clean β-Si3N4(0001) surface, surface Si atom (bonded to 3 N, and to Cl of the adsorbate; 0.3 Å below the adsorbate-free surface's top heavy atom) beside reacted SiCl4 (split into Cl3Si (on N and Si) and Cl (on Si)), areal coverage of 0.67 per square nanometer by PBEsol ΔSCF on r²SCAN+rVV10 geometries (remark: its lab check passed, but had no case like this; the surface is metastable, as it has a lower form; other products may be lower) -> Si 2p3/2 XPS binding energy referred to the vacuum level of the surface before adsorption and calibrated to a single measured peak 107.20 eV, ΔBE(Si 2p3/2) vs. the substrate peak 0.48 eV